Calculations on Hg3O7S2 (space group C2/c, no. 15) (NSP calculation) with rev-vdW-DF2 yield a cell volume per atom of 16.9 Å³/atom.
With r2SCAN+rVV10, we obtain for Au2I6Te (space group C2/c, no. 15) a cell volume per atom of 38.8 Å³/atom.
Calculations on Cs4MgSb2 (space group R-3m, no. 166) with r2SCAN+rVV10 yield a bulk modulus of 11 GPa.
Calculations on Cl2F2PbRb2 (space group Pnma, no. 62) with r2SCAN+rVV10 yield a formation energy per atom of -2.38 eV per atom.